formula & system & method & remark & mean energy of the second-lowest minority-spin V d level in the conduction band (above the valence band edge) [eV] & bottom of the second-lowest minority-spin V d level in the conduction band (above the valence band edge) [eV] & top of the second-lowest minority-spin V d level in the conduction band (above the valence band edge) [eV] & filling of the second-lowest minority-spin V d level in the conduction band [%] & share on V of the second-lowest minority-spin V d level in the conduction band [%] \\
\hline
V-substituted Si3Ge (P-4m2, 6.25% of Ge atoms replaced, dopant density 7.5×10²⁰ cm⁻³) & ordered alloy phase, periodic dopants in the neutral charge state, undoped r2SCAN lattice vectors, spin-orbit effects omitted & HSE06 on r²SCAN geometries & not checked against measurements & 1.98 & 1.62 & 2.21 & 0.0 & 43 \\